First-principles data

formula & space group & case & method & remark & result \\
\hline
amorphous InGaZnO$_4$ with 6.9 OH groups/nm² & - & Ta atom (in Cl4Ta; bonded to 4 Cl, and to 2 O of the surface) of reacted TaCl5 (split into Cl4Ta (on In and O) and Cl (on Ga)), 0.86 nm⁻² coverage & r²SCAN ΔSCF on r²SCAN+rVV10 geometries & its lab check passed, but had no case like this; one small patch, and a learned potential made the glass; the surface is metastable, as it has a lower form; its calibration, in a metal, may not carry over; other products may be lower; less sure for a transition metal in a compound & BE(Ta 4f7/2) relative to E$_{vac}$ of the surface prior to adsorption (single-line experimental calibration) 31.34 eV \\
adsorbate-free W(100) & - & one impact of a neutral 25 eV He atom, target at 0 K, bombarded at normal incidence, line of incidence 1.27 Å from W in the surface plane and 1.01 Å from W 1.5 Å beneath it, depth zero at the highest host atom, negative on the vacuum side & r²SCAN molecular dynamics & one trajectory, not a mean & potential energy change ΔV at 12.4 fs along the trajectory 14.91 eV; potential energy change ΔV at 13.7 fs along the trajectory 23.83 eV; potential energy change ΔV at 19 fs along the trajectory 10.82 eV; potential energy change ΔV at 23.5 fs along the trajectory 1.46 eV; potential energy change ΔV at 27.6 fs along the trajectory 0.74 eV; potential energy change ΔV at 31.7 fs along the trajectory 0.81 eV \\
EtCOOH adsorbed on amorphous SiO2 with 4.1 F per nm² & - & coverage 0.69 × 10¹⁴ cm⁻², molecular state & r²SCAN+rVV10 & not checked against measurements; one small patch, and a learned potential made the glass; the surface is metastable, as it has a lower form & adsorption energy (negative if bound) -0.73 eV \\
monoclinic HfO2 & P21/c & Zr on Hf's site next to interstitial H, net spin 0 μB at charge +1 and 1 μB at charge 0 & HSE06 & one charge is never the lowest (negative U); from an extrapolated curve; such values missed their lab check & structural relaxation energy of the q = 0 state from the atomic positions of the q = +1 state 0.77 eV; Huang-Rhys parameter for charge state 0, from the relaxed geometry of charge state +1 17 \\